{"formula": "YbMn2SbBi", "sg": "No. 156", "xc": "MACE-MPA-0 (machine-learned potential)", "shear modulus (Hill average) [GPa]": 11.92, "Young's modulus (Hill average) [GPa]": 32.23, "elastic constant C11 [GPa]": 56.26, "elastic constant C12 [GPa]": 24.47, "elastic constant C13 [GPa]": 26.72, "elastic constant C33 [GPa]": 57.25}
{"formula": "Ni3Pt3Fe2", "sg": "No. 99", "xc": "PET-OMat-S (machine-learned potential)", "shear modulus (Hill average) [GPa]": 90.24, "Young's modulus (Hill average) [GPa]": 224.3, "elastic constant C11 [GPa]": 239.0, "elastic constant C12 [GPa]": 109.5, "elastic constant C13 [GPa]": 104.7, "elastic constant C33 [GPa]": 199.0}
{"formula": "Ba2PSbO6", "sg": "No. 225", "xc": "MACE-MPA-0 (machine-learned potential)", "shear modulus (Hill average) [GPa]": 48.42, "Young's modulus (Hill average) [GPa]": 129.1, "Poisson's ratio (Hill average)": 0.334, "longitudinal speed of sound in a polycrystal [km/s]": 5.555, "transverse speed of sound in a polycrystal [km/s]": 2.777, "elastic Debye temperature [K]": 386.3}
{"formula": "Hg8SSe4Te3", "sg": "P3m1", "xc": "Stillinger-Weber (force field)", "shear modulus (Hill average) [GPa]": 16.50, "Young's modulus (Hill average) [GPa]": 44.45, "elastic constant C11 [GPa]": 70.05, "elastic constant C12 [GPa]": 38.18, "elastic constant C13 [GPa]": 35.38, "elastic constant C33 [GPa]": 77.18}